Calculated properties

- Ag₂CdI₄ (I-4): GGA-PBE calculated energy gap 1.78 eV
- CaLa₂As₂I₂ (R-3m): GGA-PBE calculated energy gap 1.35 eV
- KNaVF₆ (P4/nmm): HSE06 calculated energy gap 3.37 eV
- As₂O₃ (C2): HSE06 calculated energy gap 4.52 eV; vs measured: As2O3 (monoclinic, P21/c): band gap = 4.0 eV
- RbNa2Au3Bi2 (R-3m): HSEsol calculated energy gap 0.25 eV
- NaBa₇N₂ (P-6m2): r2SCAN+rVV10 calculated energy gap 0.00 eV
- LuOCl (P4/nmm): r2SCAN+D4 calculated energy gap 5.50 eV
- AgBiTeSe (R3m): HSE06 calculated energy gap 0.77 eV
- LiAgCo₂O₄ (P6₃/mmc): r2SCAN+U calculated energy gap 2.11 eV
- chalcopyrite CuInSe₂ (I-42d): HSE06+D3 calculated energy gap 0.93 eV; vs measured: band gap = 1.04 eV (chalcopyrite, 300 K)
- ZrAgZn (P6₃/mmc): GGA-PBEsol calculated energy gap 0.00 eV
- MoFeCo4Ga2 (I41/amd): r²SCAN calculated energy gap 0.00 eV
- SrScAlO₄ (Pnma): evGW0 calculated energy gap 7.18 eV
- Sr₂(SO₄)F₂ (C2): HSE06 calculated energy gap 7.14 eV
- PbZrF₆ (P-6): HSE06 calculated energy gap 6.16 eV
- K₄ZnP₂ (R-3m): HSEsol calculated energy gap 1.60 eV